Calculated properties

Formula	Case	Method	Remark	Result
amorphous SiO2 with one OH group to six Si (modelled as Si36O75H6)	reaction Si-OH + CH3OH → Si-OCH3 + H2O of one molecule with one Si-OH bond, at one 1.62 Å bond picked for a low product, with the attacked Si bonded to 4 O, and the leaving O to 1 H and 1 Si at an angle of 115° to the bond	transition-state theory on r2SCAN+rVV10	not checked against measurements; the glass is a bond-switching model; may be several orders of magnitude too high; no tunnelling or back reaction	log10 of the first-order rate constant in s⁻¹ at 25 °C for a molecule adjacent to the bond -15.2; log₁₀ k_eff (effective rate per bond in s⁻¹, equilibrium with 1 bar gas, 25 °C) -15.2
inward diffusion of H on ferromagnetic Co (0001)	inward hop of the weakest-bound H (10.5 nm⁻², 5/cell) from the most stable site at depth ≤2.15 Å to the most stable site at depth 2.15–4.3 Å, other adatoms remaining on the surface, no tunneling	rev-vdW-DF2 + harmonic transition-state theory	not checked against measurements	log10 of the rate coefficient in 1/s at 200 °C 6.7; log10 of the rate coefficient in 1/s at 300 °C 7.8; log10 of the rate coefficient in 1/s at 400 °C 8.6
B diffusion toward the bulk at the Ni-terminated (100) face of δ-phase Ni₂Si	axes b < a < c, 1.9 B atoms/nm², from its most stable site on the surface to that up to 2.15 Å deep	BEEF-vdW + harmonic transition-state theory on rescaled rev-vdW-DF2 geometries and vibrations	not checked against measurements	log10 of the rate coefficient in 1/s at 200 °C 5.6; log10 of the rate coefficient in 1/s at 300 °C 6.8; log10 of the rate coefficient in 1/s at 400 °C 7.7
penetration of atomic nitrogen into the aluminum-terminated (110) surface of Al₃Ta	initial state: most stable subsurface site down to 2.15 Å, final state: most stable site 2.15–5 Å deep, moving atom: the most weakly adsorbed of 3 N per cell (4.3 nm⁻²), others remain adsorbed	r2SCAN+rVV10 + harmonic transition-state theory on rescaled rev-vdW-DF2 geometries and vibrations	not checked against measurements	log10 of the rate coefficient in 1/s at 200 °C -6.3; log10 of the rate coefficient in 1/s at 300 °C -2.9; log10 of the rate coefficient in 1/s at 400 °C -0.5
a-SiC:H with 42 at.% H (modeled as Si₄₀C₄₄H₆₀)	reaction Si-CH3 + CH3OH → Si-OCH3 + CH4 of one molecule with one Si-CH3 bond, for one 1.85 Å bond chosen for a low-energy transition state, attacked Si bonded to 4 C, leaving C bonded to 3 H and 1 Si at 105°, 111° and 116° to that bond	transition-state theory on r2SCAN+rVV10	not checked against measurements; the glass is a bond-switching model; may be several orders of magnitude too high; no tunnelling or back reaction	log10 of the first-order rate constant in s⁻¹ at 25 °C for a molecule adjacent to the bond -10.2; log₁₀ k_eff (effective rate per bond in s⁻¹, equilibrium with 1 bar gas, 25 °C) -22.3
C out-diffusion at Sc-terminated ScSi(010)	c < a < b setting, C coverage 1.7 nm⁻², lowest-energy subsurface site (depth ≤ 2.15 Å) → lowest-energy surface site	r2SCAN+rVV10 + harmonic transition-state theory on rescaled rev-vdW-DF2 geometries and vibrations	not checked against measurements; a host atom moved far off its site; run without spin, though it may be magnetic	log10 of the rate coefficient in 1/s at 200 °C -1.8; log10 of the rate coefficient in 1/s at 300 °C 0.7; log10 of the rate coefficient in 1/s at 400 °C 2.5
a-InGaZnO₄	reaction Zn-O + CH3OH → Zn-OCH3 + H-O of one molecule with one Zn-O bond, at one 1.97 Å bond between the attacked Zn (bonded to 4 O) and the leaving O (bonded to 2 Zn and 2 In, at 84°, 113° and 166° to the bond), selected for its low transition state	transition-state theory on r2SCAN+rVV10	not checked against measurements; a learned potential made the glass; other bonds change too; the search is unsure in glasses with a metal; the highest of 2 saddles; includes the molecule's move from another atom, where it may react more easily; rough, as the saddle's unstable mode wasn't resolved; a higher saddle may lie on the way; no tunnelling or back reaction	log10 of the first-order rate constant in s⁻¹ at 400 °C for a molecule adjacent to the bond 12.4; log10 of the first-order rate constant in s⁻¹ at 900 °C for a molecule adjacent to the bond 12.6
amorphous GeSe2	reaction Se-Se + CH3OH → Se-OCH3 + H-Se of one molecule with one Se-Se bond, at one 2.35 Å bond picked as typical, with the attacked Se bonded to 1 Se and 1 Ge, and the leaving Se to 1 Se and 1 Ge at an angle of 97° to the bond	transition-state theory on r2SCAN+rVV10	not checked against measurements; a learned potential made the glass; may be several orders of magnitude too high; no tunnelling or back reaction	log10 of the first-order rate constant in s⁻¹ at 25 °C for a molecule adjacent to the bond -29.1
F in-diffusion at the Al-terminated (110) surface of γ-TiAl	indices of the four-atom cell, the most weakly bound atom of an adsorbed layer of 10.2 F atoms/nm² (7 per cell), with the others left on the surface, from its most stable site on the surface to that up to 2.15 Å deep	r2SCAN+rVV10 + harmonic transition-state theory on rescaled rev-vdW-DF2 geometries and vibrations	not checked against measurements; the slab may have a lower magnetic state; a lower route may have been missed; rough, as the saddle is mainly a motion of other atoms	log10 of the rate coefficient in 1/s at 200 °C -13.8; log10 of the rate coefficient in 1/s at 300 °C -9.2; log10 of the rate coefficient in 1/s at 400 °C -6.0
x = 1.75 composition of a-SiOₓ modeled by Si₄₀O₇₀	reaction Si-O + HCl → Si-Cl + H-O of one molecule with one Si-O bond, for one representative 1.62 Å Si–O bond, attacked Si coordinated by 4 O, leaving O by 2 Si, Si–O–Si angle 127°	transition-state theory on r2SCAN+rVV10	not checked against measurements; the glass is a bond-switching model; may be several orders of magnitude too high; rough, as the saddle's unstable mode wasn't resolved; no tunnelling or back reaction	log10 of the first-order rate constant in s⁻¹ at 25 °C for a molecule adjacent to the bond -20.3; log₁₀ k_eff (effective rate per bond in s⁻¹, equilibrium with 1 bar gas, 25 °C) -23.5
outward diffusion of O at the Co/Si-terminated CoSi(100) surface	the most weakly bound atom of an adsorbed layer of 5.1 O atoms/nm² (4 per cell), with the others left on the surface, from its most stable site up to 2.15 Å deep to that on the surface	RPBE + harmonic transition-state theory on rescaled rev-vdW-DF2 geometries and vibrations	not checked against measurements; rough, as the saddle is mainly a motion of other atoms; the saddle leads to a state with another adatom moved	log10 of the rate coefficient in 1/s at 200 °C 11.7; log10 of the rate coefficient in 1/s at 300 °C 12.0; log10 of the rate coefficient in 1/s at 400 °C 12.1
C migration toward the interior of Ti₅Si₃ at its Si/Ti-terminated (0001) facet	C areal density 2.1 nm⁻², from the energetically preferred site in the top 2.15 Å to that 2.15–4.3 Å below the surface	RPBE + harmonic transition-state theory on rescaled rev-vdW-DF2 geometries and vibrations	not checked against measurements	log10 of the rate coefficient in 1/s at 200 °C -23.7; log10 of the rate coefficient in 1/s at 300 °C -17.3; log10 of the rate coefficient in 1/s at 400 °C -12.8
near-surface diffusion of atomic N into the Rh(100) slab	most weakly bound N adatom at a coverage of 10.4 atoms/nm² (6 per cell), the rest remaining adsorbed, from its most stable surface site to its most stable subsurface site within 2.15 Å of the surface	rev-vdW-DF2 + harmonic transition-state theory	not checked against measurements; metastable, as a structure with two adatoms bonded lies lower; a lower route may have been missed	log10 of the rate coefficient in 1/s at 200 °C 5.9; log10 of the rate coefficient in 1/s at 300 °C 7.2; log10 of the rate coefficient in 1/s at 400 °C 8.0
inward diffusion of O at the Mo/Si-terminated tetragonal MoSi2(110) surface	the most weakly bound atom of an adsorbed layer of 5.6 O atoms/nm² (3 per cell), with the others left on the surface, from its most stable site on the surface to that up to 2.15 Å deep	BEEF-vdW + harmonic transition-state theory on rescaled rev-vdW-DF2 geometries and vibrations	not checked against measurements; the saddle leads to a state with another adatom moved	log10 of the rate coefficient in 1/s at 200 °C -7.6; log10 of the rate coefficient in 1/s at 300 °C -4.0; log10 of the rate coefficient in 1/s at 400 °C -1.4
borosilicate glass with four B to 15 Si (modelled as Si30B8O72)	reaction B-O + H2 → B-H + H-O of one molecule with one B-O bond, at one 1.38 Å bond picked for a low product, with the attacked B bonded to 3 O, and the leaving O to 2 B at an angle of 130° to the bond	transition-state theory on r2SCAN+rVV10	not checked against measurements; the glass is a bond-switching model; may be several orders of magnitude too high; no tunnelling or back reaction	log10 of the first-order rate constant in s⁻¹ at 25 °C for a molecule adjacent to the bond -25.0; log₁₀ k_eff (effective rate per bond in s⁻¹, equilibrium with 1 bar gas, 25 °C) -26.4
amorphous WO3	reaction W-O + H2S → W-SH + H-O of one molecule with one W-O bond, at one 1.94 Å bond picked for a low transition state, with the attacked W bonded to 5 O, and the leaving O to 2 W at an angle of 105° to the bond	transition-state theory on r2SCAN+rVV10	not checked against measurements; a learned potential made the glass; other bonds change too; its cells are open ones, with large voids; the search is unsure in glasses with a metal; the attacked bond doesn't fully break; no tunnelling or back reaction	log10 of the first-order rate constant in s⁻¹ at 400 °C for a molecule adjacent to the bond 8.2; log10 of the first-order rate constant in s⁻¹ at 900 °C for a molecule adjacent to the bond 10.2
amorphous Ga2O3	reaction Ga-O + HF → Ga-F + H-O of one molecule with one Ga-O bond, at one 1.84 Å bond picked for a low transition state, with the attacked Ga bonded to 4 O, and the leaving O to 3 Ga at angles of 94° and 118° to the bond	transition-state theory on r2SCAN+rVV10	not checked against measurements; a learned potential made the glass; may be several orders of magnitude too high; the search is unsure in glasses with a metal; the attacked bond doesn't fully break; no tunnelling or back reaction	log10 of the first-order rate constant in s⁻¹ at 25 °C for a molecule adjacent to the bond 11.2; log₁₀ k_eff (effective rate per bond in s⁻¹, equilibrium with 1 bar gas, 25 °C) 11.2
a-HfSiO₄	reaction Si-O + H2S → Si-SH + H-O of one molecule with one Si-O bond, for one representative 1.62 Å Si–O bond, attacked Si coordinated by 4 O, leaving O by 2 Si, Si–O–Si angle 138°	transition-state theory on r2SCAN+rVV10	not checked against measurements; a learned potential made the glass; may be several orders of magnitude too high; the search is unsure in glasses with a metal; no tunnelling or back reaction	log10 of the first-order rate constant in s⁻¹ at 25 °C for a molecule adjacent to the bond -28.3; log₁₀ k_eff (effective rate per bond in s⁻¹, equilibrium with 1 bar gas, 25 °C) -38.0
amorphous Si₂₈B₂₄N₅₄C₈H₁₀ cell representing SiBCN with 8 at.% H	reaction B-N + HBr → B-Br + H-N of one molecule with one B-N bond, for a typical B–N bond of 1.43 Å, with 2 N and 1 C neighbors on the attacked B and 2 B and 1 Si on the leaving N, whose other bonds make angles of 107° and 120° with this bond	transition-state theory on r2SCAN+rVV10	not checked against measurements; the glass is a bond-switching model; this glass's gap and easiest reactions may be those of defects; the highest of 2 saddles; the attacked bond doesn't fully break; no tunnelling or back reaction	log10 of the first-order rate constant in s⁻¹ at 400 °C for a molecule adjacent to the bond -10.6; log₁₀ k_eff (effective rate per bond in s⁻¹, equilibrium with 1 bar gas, 400 °C) -12.3; log10 of the first-order rate constant in s⁻¹ at 900 °C for a molecule adjacent to the bond -1.1; log₁₀ k_eff (effective rate per bond in s⁻¹, equilibrium with 1 bar gas, 900 °C) -5.0
a-TiSi₂O₆	reaction Ti-O + NH3 → Ti-NH2 + H-O of one molecule with one Ti-O bond, at a 1.79 Å scissile bond chosen as representative, where the attacked titanium has 4 O ligands and the leaving oxygen binds 1 Si and 1 Ti at 129° to the bond	transition-state theory on r2SCAN+rVV10	not checked against measurements; a learned potential made the glass; other bonds change too; the search is unsure in glasses with a metal; includes the molecule's move from another atom, where it may react more easily; the attacked bond doesn't fully break; no tunnelling or back reaction	log10 of the first-order rate constant in s⁻¹ at 400 °C for a molecule adjacent to the bond -2.6; log10 of the first-order rate constant in s⁻¹ at 900 °C for a molecule adjacent to the bond 3.9
penetration of atomic oxygen into the silicon-terminated (021) surface of ZrSi₂	c shortest, b longest axis, 1.6 O nm⁻², surface minimum → subsurface minimum no more than 2.58 Å deep	r2SCAN+rVV10 + harmonic transition-state theory on rescaled rev-vdW-DF2 geometries and vibrations	not checked against measurements; a lower route may have been missed	log10 of the rate coefficient in 1/s at 200 °C -16.3; log10 of the rate coefficient in 1/s at 300 °C -11.2; log10 of the rate coefficient in 1/s at 400 °C -7.6